AM05 run on Nb2Mo2V3CrC4 in I4mm (remark: doubtful: it includes the strain energy of another functional's geometry) finished: energy relative to the composition-weighted average of NbMoCr2C2 and NbMoV2C2 in their P4mm forms = -12.59 meV atom⁻¹